Simulation summary

[TASK] HfZrSi₄C₆ (Cm): effective mass of electrons = 0.33 m_0
[GGA-PBEsol] NaLi₃ZrSe₂S₂ (Cmm2) (remark: doubtful): effective mass of electrons = 1.04 m_0
[r²SCAN] chalcopyrite CuBSe₂, pressure: 12 GPa: effective mass of electrons = 0.40 m_0
[v2-sregTM] SNF₃ (Pnma), pressure: 2 GPa: effective mass of electrons = 0.73 m_0
[LDA] InAlTeS₂ (Cm) (remark: doubtful: the gap is so narrow that the bands may be inverted): effective mass of electrons = 0.14 m_0
[r²SCAN] LiNbRhTl (F4̄3m): effective mass of electrons = 0.36 m_0
[HSE] In₇AsSb₆ (I4̄m2) (remark: doubtful: the gap is so narrow that the bands may be inverted): effective mass of electrons = 0.01 m_0
[rVV10] C4Cl6 (C2/m), at 6 GPa (remark: doubtful: two programs disagree under rVV10): effective mass of electrons = 1.63 m_0
[PBEsol+D3(BJ)] Al2PAs (Pmn21), -2.4% uniaxial strain along [010]: effective mass of electrons = 0.32 m_0
[AM05] CsPH (P1): effective mass of electrons = 0.56 m_0
[r²SCAN+rVV10] OsIn3 (P42/mnm): effective mass of electrons = 0.55 m_0
[GLLB-SC] Zr₄Rh₄SbAs₃ (P4̄3m), ε_[001] = -2.25%, uniaxial (remark: doubtful): effective mass of electrons = 0.32 m_0
[r²SCAN] Cd₇HgSe₇Te (P3m1) (remark: doubtful: the gap is so narrow that the bands may be inverted): effective mass of electrons = 0.07 m_0
[r²SCAN+rVV10] C₇Br₅N (Pc): effective mass of electrons = 1.61 m_0
[GGA-PBEsol] AuPbSeF (P4/nmm) (remark: doubtful): effective mass of electrons = 0.31 m_0
[TASK] chalcopyrite ZnSiP2 (I-42d): effective mass of electrons = 0.35 m_0 [experiment: electron mass = 0.4 m_e (single crystal)]
[GGA-PBEsol] Pb₅Se₄Te (P6₃/mmc): effective mass of electrons = 0.20 m_0
[HSE] CsTaAs₂O₈ (C2/m), +0.5% isotropic strain within the (010) plane: effective mass of electrons = 1.06 m_0
[GGA-PBEsol] BaMg₂AsBi (Cm), Cm configuration, 61% heteroatomic pairs (remark: doubtful): effective mass of electrons = 0.34 m_0
[vdW-DF-C09] Ba2PbTiO6 (Fm-3m), +3% biaxial strain in the (001) plane, other dimensions held (remark: doubtful): effective mass of electrons = 0.33 m_0
[r²SCAN] Ga3Al2P4As (R3m): effective mass of electrons = 0.36 m_0
[TM] Ta₃V₃N₁₀ (Amm2), +1% isotropic strain within the (001) plane (remark: doubtful): effective mass of electrons = 0.68 m_0
[GLLB-SC] Mg₂Cd₅STe₆ (Cm): effective mass of electrons = 0.14 m_0
[LDA] Na₂MgSnS₄ (I4̄2m): effective mass of electrons = 0.29 m_0
[BEEF-vdW] InSb₃STe₅ (Cm): effective mass of electrons = 0.24 m_0
[GGA-PBEsol] cubic lead zirconium oxide: effective mass of electrons = 0.26 m_0
[HSE] Cd₂Zn₂Se₃Te (C2), (001)-plane biaxial strain: +1%, cell clamped out of plane: effective mass of electrons = 0.11 m_0
[GGA-PBEsol] Mg₂Cd₃Se₃Te₂ (R3m), -3% isotropic strain within the (101̄0) plane (remark: doubtful: the gap is so narrow that the bands may be inverted): effective mass of electrons = 0.08 m_0
[PBEsol+D3] BaGa4O7 (Pmn21): effective mass of electrons = 0.34 m_0
[HSE] Na₂SiSe₃ (Cmc2₁), +0.5% isotropic strain within the (001) plane: effective mass of electrons = 0.30 m_0
[GGA-PBEsol] CaSbAsO₆ (P312): effective mass of electrons = 0.42 m_0
[LDA] C₁₈H₄F₄N₄S₄ (P1̄), pressure: 3 GPa (remark: doubtful): effective mass of electrons = 1.58 m_0